bixbyite In$_{2}$O$_{3}$, Ga–C complex (Ga$_{\mathrm{In}}$–C$_{\mathrm{O}}$), charge +3, spin 1/2, on the In site with 6 O at a mean 2.19 Å, about C1 symmetry, nucleus: In with 5 O at 2.06 to 2.17 Å, 3.53 Å from the atom with the most spin by HSE06 (remark: probably depends on the cell's size; the isotropic part lacks core polarization) → principal ¹¹⁵In hyperfine coupling constant of smallest magnitude 601 MHz, intermediate-magnitude principal value of the ¹¹⁵In hyperfine tensor 602 MHz, principal ¹¹⁵In hyperfine coupling constant of largest magnitude 622 MHz
β-Si$_{3}$N$_{4}$ (0001) with surface densities of 6.0 nm⁻² for NH$_{2}$ and 6.0 nm⁻² for NH, N atom (in Cl2H3N2Si; bonded to 2 H and N; accepting an H bond from N, donating an H bond to N) of the adsorbed product of the step N-SiCl3* + N2H4 → N-SiCl2(NHNH2)* + HCl (earlier: SiCl4 binds at N-H and loses Cl as HCl), coverage 0.67 per nm² by PBEsol ΔSCF on r²SCAN+rVV10 geometries (remark: its lab check passed, but had no case like this; the product may have lower forms) → N 1s binding energy (referenced to the vacuum level of the adsorbate-free surface, calibrated to one measured line) 404.46 eV, ΔBE(N 1s) vs. the substrate peak 3.91 eV
HfO$_{2}$:(Sc,P) in the polar Pca2₁ phase, on 3.12% and 3.12% of cation sites respectively, stress-free, one quasi-random Hf30ScPO64 cell, uniform polarization reversal through the tetragonal structure by r2SCAN (remark: the same calculation in r2SCAN+rVV10 missed its lab check; the tetragonal structure is distorted; real films switch at far lower fields) → forward-switching intrinsic E$_{c}$, from the steepest gradient of the energy–polarization path 52.5 MV/cm, intrinsic coercive field from the maximum slope of the switching path, backward 32.4 MV/cm
I transfer to the surface (SiH$_{2}$I$_{2}$* → SiH$_{2}$I* + I*) on the Si-terminated Mo$_{3}$Si(110) slab with a preadsorbed F layer of 14.8 atoms nm⁻², 1.35 nm² cell by harmonic transition-state theory on RPBE//rev-vdW-DF2 (remark: the layer has a lower arrangement that the search missed; the surface itself rearranges; counts from the reactant's rearranged layer; the top may be too high, as its layer is in a higher form than the reactant's; may include a further rebuilding of the surface; only an estimate, as no saddle converged) → log10(s$_{r}$) at 300 °C, with s$_{r}$ the reactive sticking coefficient without blocking by the layer -41.2
step TiBr$_{4}$* + SiH$_{3}$* → TiBr$_{3}$* + SiH$_{3}$Br* on the Si/Ti-terminated (131) facet of C54-TiSi$_{2}$ (axes a < b < c) by harmonic transition-state theory on rev-vdW-DF2 (remark: this method missed its lab check on barriers; a lower path, on which other bonds change too, may exist) → log₁₀(k$_{1}$/s⁻¹), forward step, per site with θ = 1 for each adsorbed reactant, T = 200 °C 1.4, log₁₀(k$_{1}$/s⁻¹), forward step, per site with θ = 1 for each adsorbed reactant, T = 300 °C 3.4, log₁₀(k$_{1}$/s⁻¹), forward step, per site with θ = 1 for each adsorbed reactant, T = 400 °C 4.8, base-10 logarithm of the per-site reverse rate constant in s⁻¹ at 300 °C and unit coverages 5.2
amorphous ZrO2 on amorphous Al2O3, Zr atom (bonded to 5 O at 2.00 to 2.13 Å; 2.4 Å from the defect's centre; 0.4 Å into the amorphous ZrO2 from the interface) at an O vacancy (charge 0; 2.0 Å into the amorphous Al2O3 from the interface) in a stack by PBEsol ΔSCF on HSE06 geometries (remark: atoms' shifts narrowly missed their lab check; one small model of the interface) → Zr 3d core-level shift relative to the same atom in the defect-free structure -0.37 eV, Zr 3d ΔBE, initial-state part (with defect minus without, same atom) -0.14 eV, final-state term of ΔE$_{B}$(Zr 3d) relative to the same atom in the defect-free model -0.23 eV
m-HfO$_{2}$, Sn–La complex (Sn$_{\mathrm{Hf}}$–La$_{\mathrm{Hf}}$), charge 0, spin 1/2, about C1 symmetry by HSE06 → combined contribution of all hafnium atoms to the net spin magnetisation -0.02 electrons, combined contribution of all lanthanum atoms to the net spin magnetisation 0.01 electrons, combined contribution of all oxygen atoms to the net spin magnetisation 1.01 electrons, combined contribution of all tin atoms to the net spin magnetisation -0.01 electrons
zinc-blende InP, antisite P on the In sublattice (P$_{\mathrm{In}}$), charge +1, spin 1/2, about C3v symmetry by DD-PBE0 on HSE06 geometries (remark: its structure isn't quite that of the measured centre) → combined contribution of all indium atoms to the net spin magnetisation 0.15 electrons, combined contribution of all phosphorus atoms to the net spin magnetisation 0.85 electrons
aqueous conversion of [La(C2H4NO2)2(H2O)5]⁺ (tricapped trigonal prismatic, singlet, ligand bound by 2 amine N and 2 carboxyl O) to [La(C2H4NO2)2(H2O)6]⁺ (capped square antiprismatic, singlet, ligand bound by 1 amine N and 2 carboxyl O), balanced by liquid water; ligand, in any protonation state: glycinate by ωB97M-V/SMD//B3LYP-D4 with 12 explicit outer waters and a learned potential's vibrations (remark: not checked against measurements; unsure by about 10 kJ/mol) → standard Gibbs energy difference (products − reactants) at 25 °C 6.0 kJ/mol
clean h-La$_{2}$O$_{3}$(0001) surface, surface O atom (bonded to 4 La; 0.8 Å below the adsorbate-free surface's top heavy atom) beside reacted HCOOH (split into CHO2 (on La) and H (on O)), coverage 0.83 per nm² by r²SCAN on r²SCAN+rVV10 geometries (remark: other products may be lower; a little less sure, as it converged slowly) → Q$_{Bader}$ of O (final state, incl. core-hole charge) -0.84 e
product complex of the vapor-phase ligand redistribution VCl$_{4}$ + Al(C$_{2}$H$_{5}$)$_{3}$ → V(C$_{2}$H$_{5}$)Cl$_{3}$ + Al(C$_{2}$H$_{5}$)$_{2}$Cl, doublet by PBE0-D3(BJ)//ωB97X-D3(BJ) (remark: not checked against measurements) → ΔH_298 with respect to the isolated reactants -153.3 kJ/mol
reaction Rh(acac)(cod)* → Rh(CH3C(O)CHC(CH2)O)(cod)* + H* on Rh(111) precovered with 23.5 B per nm², 1.57 nm² cell, acac: acetylacetonate, cod: 1,5-cyclooctadiene by r²SCAN+rVV10//rev-vdW-DF2 (remark: the same calculation in rev-vdW-DF2 missed its lab check on clean surfaces' barriers; the layer has a lower arrangement that the search missed; the surface itself rearranges; the search may have missed a lower arrangement of the layer; the slab's lower magnetic state isn't used; it binds differently on the clean surface) → ΔΔE_TS (covered − clean, each vs. gas phase) 1.51 eV